Computed values

Compound & Symmetry & System & Functional & Remark & Result \\
\hline
ScAlO3 & R3c & +1.5% biaxial strain in the (0001) plane & PBEsol & without LO-TO splitting & maximum zone-center phonon frequency (no LO-TO splitting) 681 cm-1 \\
As₃N₅ & Imm2, no. 44 & - & PBEsol & - & mean atomic volume 11.4 Å3/atom \\
SiSn & F-43m & - & PET-OMat-S (machine-learned potential) & - & compression modulus 52 GPa \\
HfZr2NbO8 & Pmm2 & +3% uniaxial strain along [100], other dimensions held & SCAN & doubtful & DOS near E_F (about ±0.4 eV) 0.251 states/eV per atom \\
Pd4Au3Ag2Cd3 & P-3m1 & on the lattice of Pd4Au3Ag2In3 & MS2 & - & DOS near E_F (about ±0.4 eV) 0.337 states/eV per atom \\
La₂YLuO₆ & P3m1, no. 156 & uniaxially strained by +0.5% along [112̄0] & PBE & - & E(ε) − E(0) 0.034 meV/atom; tension-positive uniaxial stress 0.161 GPa \\
Al₄C₂Ge & R3m, no. 160 & under 3 GPa pressure & PBE & - & calculated density 3.407 g cm⁻³; mean NN distance 2.118 Å; volumetric strain -3.038 % \\
ordered PbZr₀.₅Ti₀.₅O₃ & P4/mmm, no. 123 & - & PBE & - & calculated density 7.977 g cm⁻³; mean NN distance 2.173 Å; lattice parameter along the a axis 5.743 Å; lattice parameter c 4.099 Å; average of the 6 shortest interatomic distances from the Zr site 2.078 Å \\
ScGaTe₃ & P3m1, no. 156 & - & r²SCAN+D3(BJ) & doubtful: the gap is so narrow that the bands may be crossed or inverted & calculated smallest direct gap 0.382 eV \\
Sc₂Y₃AlN₆ & P2/m, no. 10 & - & vdW-DF & - & calculated bandgap 0.35 eV \\
InVC₂ & P6₃mc, no. 186 & - & SCAN & doubtful: it includes the strain energy of another functional's geometry & ΔH_f 0.56 eV/atom \\
Mg2ZrGeO6 & R3 & - & SevenNet-0 (machine-learned potential) & - & compression modulus 139 GPa \\